| Compound | Symmetry | Functional | ΔE_f [eV atom⁻¹] |
|---|---|---|---|
| Ca2CrPt7P3 | I-4m2 | r2SCAN meta-GGA | -0.90 |
| Rb2PuBr4Cl2 | C2/m | r2SCAN+U | -1.95 |
| Br6 In1 Li2 Rb1 | R-3 | r2SCAN+rVV10 | -1.50 |
| Au2 Cu1 Mn1 O6 | C2/c | r2SCAN+U | -0.71 |
| F9 Fe3 Tl1 | Amm2 | r2SCAN+U | -2.52 |
| N2 O1 Zr2 | P1 | r2SCAN meta-GGA | -2.40 |
| NiPd(BO3)2 | R-3 | r2SCAN+U | -1.77 |
| Cl6 In1 Sr1 Y1 | P-31c | r2SCAN+rVV10 | -2.35 |